DFT results

At the DD-PBE0 on HSE06 geometries level, the Sr_Hf–Sn_Hf pair in monoclinic HfO2 (P2_1/c, No. 14) (charge -1, spin 1/2, about C1 symmetry, nucleus: Hf with 7 O at 2.03 to 2.29 Å, 2.14 Å from the atom with the most spin) (remark: this charge is never the stable one; the isotropic part lacks core polarization) shows a ¹⁷⁷Hf isotropic hyperfine parameter a_iso of -5.69 MHz and a dipolar ¹⁷⁷Hf hyperfine coupling constant T (A∥ = a_iso + 2T) of 1.39 MHz.
At the DD-PBE0 on HSE06 geometries level, the Pd_Ti defect in rutile (TiO2) (charge +2, spin 1, about Cs symmetry, nucleus: O with 3 Ti at 1.93 to 2.10 Å, 2.69 Å from the atom with the most spin) (remark: a lower, rearranged state exists) shows an isotropic hyperfine parameter a for ¹⁷O of -5.74 MHz, a ¹⁷O dipolar hyperfine coupling T (A∥ = a_iso + 2T) of 3.76 MHz, a nuclear quadrupole coupling constant of ¹⁷O of -1.73 MHz and a Voronoi spin population of the atom of 0.085 electrons.